First-principles data

formula & system & method & result \\
\hline
α-cristobalite SiO₂(101) surface with 4.9 single silanol groups/nm² & reaction O-GaMe2* + OH → O-GaMe(CH2)* + H2O (hydrogen abstraction by a radical; following O-H* + GaMe3 → O-GaMe2* + CH4; the grafted Ga is bonded to one O and one OH of the surface), simulation cell of area 1.63 nm² & r²SCAN+rVV10 & μ_after − μ_before for the surface in this step (per cell, outward component, without any gaseous product) -0.02 e Å \\
Ge(111):H (1 H per top Ge) & etch step H(g) → H (on the site's own Ge), with the surface's Ge-Ge (the named bond) parted (the first reaction of H• near the Ge-Ge back bond of (*Ge)2GeH2; once the site has reacted with 1 H2), in-plane cell area of 1.25 nm² & r²SCAN+rVV10 & outward dipole moment of the cell with the products adsorbed, relative to the unreacted surface -0.01 e Å \\
dimerized Si(100)-(2×1) with one terminal Si-H bond per dimer atom & etch step (*Si)2SiBr2 + Br2(g) → (*Si)SiBr3 + *SiBr (Br2 breaking the Si-Si back bond; once the site has reacted with 1 HBr), in-plane cell area of 1.18 nm² & r²SCAN+rVV10 & outward dipole difference per cell, μ_final − μ_initial, between the surfaces after and before the step, with any gaseous product desorbed -0.19 e Å \\